vdW-DF gives the (0001) surface of Ti2Pd2Sn [R-3m] (4.7 Å film) an electronic DOS in a window of about ±0.2 eV centered on the Fermi energy of 1.355 states/eV per atom, a DOS spin polarization near EF of 11.36 % and a highest spin moment of any atom of 0.372 μB.
HSE06 gives trigonal Pd2NiSb6(10-10) [No. 162] (slab thickness = 5.7 Å) (remark: doubtful) an electronic DOS in a window of about ±0.2 eV centered on the Fermi energy of 0.362 states/eV per atom.
N12 gives hexagonal TaCrAlC(11-20) [No. 187] (slab thickness = 7.4 Å) an electronic DOS in a window of about ±0.2 eV centered on the Fermi energy of 0.756 states/eV per atom, a DOS spin polarization near EF of 10.94 % and a highest spin moment of any atom of 2.296 μB.
PBEsol gives the (001) surface of TiVSi4 [C2/m] (14.2 Å film) an electronic DOS in a window of about ±0.2 eV centered on the Fermi energy of 0.419 states/eV per atom.
PBEsol predicts that a (10-10) film of CuSe2 (about 10 Å thick, with S for the outermost Se) has an electronic DOS in a window of about ±0.2 eV centered on the Fermi energy of 0.513 states/eV per atom.
r²SCAN+D3(BJ) gives a sheet of monoclinic Hf2TaSSe5 [No. 8] (N = 2 layers) an electronic DOS in a window of about ±0.2 eV centered on the Fermi energy of 0.314 states/eV per atom.
HSE06 predicts that monoclinic NbCrTe5(100) [No. 11] (slab thickness = 8.8 Å) has an electronic DOS in a window of about ±0.2 eV centered on the Fermi energy of 0.353 states/eV per atom, a DOS spin polarization near EF of 53.32 % and a highest spin moment of any atom of 3.117 μB.
BEEF-vdW predicts that orthorhombic HfTi2N2(010) [No. 71] (slab thickness = 8.2 Å) has an electronic DOS in a window of about ±0.2 eV centered on the Fermi energy of 0.554 states/eV per atom.